| formula | space group | theory | room-temperature resistivity [micro-ohm cm] | experimental value |
|---|---|---|---|---|
| hexagonal YCu2In | P63/mmc, No. 194 | r²SCAN | 25.3 | - |
| orthorhombic CaRhIr | Imma, No. 74 | PBEsol | 84.1 | - |
| orthorhombic NiPdZn2 | Pmmm, No. 47 | r²SCAN | 4.4 | - |
| hexagonal PdBi | P63/mmc, No. 194 | PBEsol | 11.3 | - |
| tetragonal MgAg | I41/amd, No. 141 | PBEsol | 4.5 | MgAg (Pm-3m): resistivity 4.873 μΩ cm |
| cubic YbGa | Pm-3m, No. 221 | r²SCAN | 15.3 | - |
| tetragonal LiPt2Be | P4/mmm, No. 123 | r²SCAN | 3.4 | - |
| NiAs-type CoSb | P63/mmc, No. 194 | PBEsol | 10.4 | - |
| hexagonal ScVB4 | P6/mmm, No. 191 | PBEsol | 10.1 | - |
| trigonal AcAlGe2 | P-3m1, No. 164 | PBEsol | 54.5 | - |
| LiCd2Bi | P4/mmm | r²SCAN | 15.6 | - |
| hexagonal ThPtGa | P-62m, No. 189 | PBEsol | 42.5 | - |
| CoSn-type PtTl | - | r²SCAN | 16.9 | - |
| trigonal LiLaI2 | P-3m1, No. 164 | r²SCAN | 61.5 | - |
| tetragonal Co3Cu2Be2Al2 | I4mm, No. 107 | PBEsol | 6.8 | - |
| tetragonal NaMgIn2 | P4/mmm, No. 123 | PBEsol | 8.3 | - |